A chlorine–vacancy defect pair (Cl_{C}–V_{Si}) in 4H-carborundum (4H polytype, charge +1, spin 1, on the hexagonal site of Si and the quasi-cubic site of C, about Cs symmetry, nucleus: Si with 4 C at 1.82 to 1.91 Å, 4.52 Å from the atom with the most spin) was studied in HSE (remark: the isotropic part lacks core polarization), where its isotropic hyperfine interaction with the ²⁹Si nucleus equals 10.3 MHz and its anisotropic ²⁹Si hyperfine constant b (A∥ = a + 2b) equals -0.80 MHz.

the step from cyclo[C(CHCH3)CHCHCHCHCH]* and O* (initial state) to cyclo[C(CHCH2)CHCHCHCHCH]* and OH* (final state) on the Ru(10-11) facet was studied in rev-vdW-DF2 (remark: this method missed its lab check), where its activation energy E_a (reference: reactants adsorbed separately) equals 1.25 eV.

Within transition-state theory on rev-vdW-DF2//r2SCAN+rVV10 (no better than guessing on published processes), the initial uptake of bis(cyclopentadienyl)dihydridomolybdenum after the inhibitor butanethiol (100 Pa; a layer with a one-molecule gap in each cell wherever it stays) on bare TiN(100) versus amorphous SiO2 with 4.1 OH per nm² (precursor at 10 Pa) (remark: this method missed its lab check on sticking probabilities; first steps on ideal surfaces, not a film's selectivity; one patch of a glass that a learned potential made; the limits are for a further step that takes 1 s or no time; the slab has a lower form; this approach missed its lab check on selectivity; uptake on SiO2 may be too high; uptake on TiN(100) is rough) is found to have a lower bound of log10 of the TiN(100)-to-SiO2 uptake-rate ratio at 150 °C of -39.6, a lower bound of log10 of the TiN(100)-to-SiO2 uptake-rate ratio at 250 °C of -32.1, a lower bound of log10 of the TiN(100)-to-SiO2 uptake-rate ratio at 350 °C of -25.0, an upper end of the estimated range of log10 of the TiN(100)-to-SiO2 uptake rate ratio at 150 °C of -26.1, an upper end of the estimated range of log10 of the TiN(100)-to-SiO2 uptake rate ratio at 250 °C of -21.2 and an upper end of the estimated range of log10 of the TiN(100)-to-SiO2 uptake rate ratio at 350 °C of -17.9.

Within r2SCAN+rVV10, a substrate-free ZrO2 film 7 cation layers thick, cut parallel to the (100) plane of the antipolar Pbca crystal (Miller indices referred to a 10.1 × 5.3 × 5.1 Å cell, clean surface) (remark: not checked against measurements) is found to have an average Bader charge per cation in cation layer 7 from the higher-E_vac surface of 2.58 e.